r²SCAN+U gives CuNiF$_{4}$ [Cmmm] a mean atomic volume of 11.1 Å³ per atom.

r2SCAN predicts that CaPd5Au2 [I4/mmm] has a calculated band gap E$_{g}$ of 0.00 eV.

r2SCAN gives ZrCuZnSn [Pmmm] a mean imaginary part of the interband dielectric function from 800 to 2500 nm of 19.

r²SCAN+U gives ZnNiAl$_{4}$O$_{8}$ [R3m] an energy offset ΔE to the next same-spin valence band of 0.41 eV.